substitutional N on the O site in amorphous In-Zn-O (In:Zn = 1:1), at an O site originally bonded to Zn at 1.95 Å, In at 2.05 Å, In at 2.11 Å, Fermi level at the conduction band minimum, against ½N2 and ½O2
functional: DFT-r2SCAN
remark: a learned potential made the glass; not checked against measurements, and a related check on crystals missed; a single hole may be bound too weakly; one site in one model
ΔEf (charge 0): 4.54 eV